Computed values

Calculations on bis(2,4-dimethylpentadienyl)ruthenium adsorbed on bare (001) face of TiSi2 in the C54 structure (Strukturbericht notation) (in-plane cell area 1.57 nm²) with r2SCAN+rVV10 (remark: crowded by its periodic images; includes a rearrangement of the surface; the adsorbed molecule has a nearly broken bond; the slab has a lower form) yield a Δμ per cell on adsorption (positive for positive end outward) of 0.61 e Å, an adsorption-induced change in work function, ΔW of -0.73 eV, a zero-point energy correction to the adsorption energy of -0.12 eV and an entropy change on adsorption (harmonic approximation, 250 °C, 1 bar) of -203 J/(mol K).
With r2SCAN+rVV10, we obtain for MoO2Br2 adsorbed on β-Si3N4(0001) with 6.0 OH and 6.0 NH per nm² (1.50 nm² cell) (remark: the slab has a lower form) a Δμ per cell on adsorption (positive for positive end outward) of 0.20 e Å, a zero-point energy correction to the adsorption energy of 0.01 eV and an entropy change on adsorption (harmonic approximation, 250 °C, 1 bar) of -193 J/(mol K).
Calculations on H2O adsorbed on a full inhibitor layer of hexanethiol (bound by HexSH + OH* → C6H13S* + H2O; 4.2 per nm²) on amorphous HfO2 with 6.7 OH per nm² (1.19 nm² cell) with r2SCAN+rVV10 (remark: one patch of a glass that a learned potential made) yield a Δμ per cell on adsorption (positive for positive end outward) of 0.16 e Å, a zero-point energy correction to the adsorption energy of 0.10 eV and an entropy change on adsorption (harmonic approximation, 250 °C, 1 bar) of -144 J/(mol K).
With r2SCAN+rVV10, we obtain for butanethiol adsorbed on Si(100)-(2×1) with one Si–OH and one Si–H per dimer and all Si–OH sites along the same edge of the row (in-plane cell area 1.18 nm²) a Δμ per cell on adsorption (positive for positive end outward) of -0.02 e Å, a zero-point energy correction to the adsorption energy of 0.05 eV and an entropy change on adsorption (harmonic approximation, 250 °C, 1 bar) of -185 J/(mol K).